DFT results

ZnO (P63mc) with Ti on 6.25% of the Zn sites (2.6×10²¹ cm⁻³), periodic array of neutral dopants, at the undoped r2SCAN lattice, site symmetry m, no spin-orbit coupling; LAK on r2SCAN geometries (remark: the same calculation in HSE06 missed its lab check; another form is close in energy, and other methods may prefer it); EF relative to the VB edge 3.159 eV; doping-induced increase in optical bandgap 1.919 eV; m*e,opt 0.605 m_0; unscreened free-carrier plasma energy 2.46 eV
Si-doped GaP (F-43m, 7.7×10²⁰ cm⁻³, 3.12% of Ga sites substituted), non-SOC calculation, ordered array of neutral impurities, host at its undoped r2SCAN lattice constants; r²SCAN (remark: the same calculation in HSE06 missed its lab check; the sampled k-points may miss some valleys); EF relative to the VB edge 2.004 eV; m*e,opt 0.441 m_0; unscreened free-carrier plasma energy 1.55 eV
α-Ga2O3 (R-3c) containing 2.6×10²¹ cm⁻³ substitutional Si on Ga sites (6.25% site fraction), non-SOC calculation, ordered array of neutral impurities, host at its undoped r2SCAN lattice constants; TASK on r2SCAN geometries (remark: the same calculation in HSE06 missed its lab check); EF relative to the VB edge 6.115 eV; m*e,opt 0.553 m_0; unscreened free-carrier plasma energy 2.54 eV
InAlP2:Si (P-4m2, [Si] = 6.8×10²⁰ cm⁻³, 6.25% of In sites), periodically doped ordered alloy, neutral impurities, r2SCAN cell parameters from before doping, excluding SOC; LAK on r2SCAN geometries (remark: the same calculation in HSE06 missed its lab check; the sampled k-points may miss some valleys); EF relative to the VB edge 2.491 eV; m*e,opt 0.486 m_0; unscreened free-carrier plasma energy 1.39 eV
Sn-doped AlP (F-43m, 3.8×10²⁰ cm⁻³, 1.56% of Al sites substituted), non-SOC calculation, ordered array of neutral impurities, host at its undoped r2SCAN lattice constants; LAK on r2SCAN geometries (remark: the same calculation in HSE06 missed its lab check); EF relative to the VB edge 2.585 eV; m*e,opt 0.434 m_0; unscreened free-carrier plasma energy 1.10 eV
Ge-substituted cubic BN (F-43m) ([Ge] = 2.7×10²¹ cm⁻³, 3.12% of B sites), non-SOC calculation, ordered array of neutral impurities, host at its undoped r2SCAN lattice constants; HSE06 on r2SCAN geometries (remark: this method missed its lab check); EF relative to the VB edge 6.315 eV; m*e,opt 0.427 m_0; unscreened free-carrier plasma energy 2.93 eV
S-doped GaAlAs2 (P-4m2, 1.4×10²¹ cm⁻³, 6.25% of As sites substituted), periodically doped ordered alloy, neutral impurities, r2SCAN cell parameters from before doping, excluding SOC; r²SCAN (remark: the same calculation in HSE06 missed its lab check; the sampled k-points may miss some valleys); EF relative to the VB edge 1.959 eV; doping-induced increase in optical bandgap 0.463 eV; m*e,opt 0.386 m_0; unscreened free-carrier plasma energy 2.21 eV
Si-doped GaSb (F-43m, 2.7×10²⁰ cm⁻³, 1.56% of Ga sites substituted), periodic dopant array, charge state q = 0, cell fixed to the undoped r2SCAN+rVV10 lattice, no SOC; LAK on r2SCAN geometries (remark: the same calculation in HSE06 missed its lab check; the sampled k-points may miss some valleys); EF relative to the VB edge 1.086 eV; doping-induced increase in optical bandgap 0.363 eV; m*e,opt 0.166 m_0; unscreened free-carrier plasma energy 1.51 eV